Calculated properties

r²SCAN run on SrAgScSe3 (C2/m) finished: Ag 4d PDOS per atom integrated over occupied states = 9.8, Ag 4d-band center vs. VBM (occupied states) = -3.92 eV, Sc 3d PDOS per atom integrated over occupied states = 1.6, Se 4p PDOS per atom integrated over occupied states = 5.0, Se 4p-band center vs. VBM (occupied states) = -2.91 eV